Calculated properties

Tl2BiScS4 [P2/m, #10]; r2SCAN+rVV10; E_above_hull 15 meV per atom; E_coh 4.01 eV per atom; mass density 6.60 g/cc; formation enthalpy with spin-orbit coupling -0.959 eV per atom
LaAg2SnSe4 [P2/m, #10]; r2SCAN+rVV10; tin 5s band centre (filled states only, Fermi level at zero) -6.35 eV; n(Sn 5p) per atom summed over filled states 1.8; n(Se 4p) per atom summed over filled states 4.7; selenium 4p band centre (filled states only, Fermi level at zero) -2.82 eV